DFT results

Task: estimate the PBEsol ΔSCF on r2SCAN+rVV10 geometries result for a surface Ge atom (bonded to 3 Ge, and to Cl of the adsorbate; 0.5 Å below the adsorbate-free surface's top heavy atom) beside reacted HCl (split into Cl (on Ge) and H (on Ge)) on pristine p(2×2)-reconstructed Ge(100) with buckled dimers (θ = 0.78 nm⁻²) (remark: a 3p hole stands in for the 3d one; other products may be lower).
Answer: binding energy Eb of the germanium 3d5/2 level with respect to the vacuum level of the surface without adsorbates (calibrated to one measured line) 34.21 eV and XPS chemical shift of Ge 3d5/2 from the substrate component 0.39 eV